Calculated properties

* cesium nickel iodide (CsNiI3) (space group Pm-3m): r2SCAN+U net magnetic moment μ 0.00 μB per atom
* SnBiAsTe (space group F-43m): r2SCAN+rVV10 net magnetic moment μ 0.00 μB per atom
* cesium gallium oxide (CsGaO2) (space group Immm): r2SCAN net magnetic moment μ 0.00 μB per atom
* Li4SiTe4 (space group I-42m): r2SCAN net magnetic moment μ 0.00 μB per atom